First-principles data

Formula; Symmetry; Functional; Mean distance from the Ag site to its 2 nearest neighbours [Å]
AgFeS2O8; #12; PBEsol; 2.235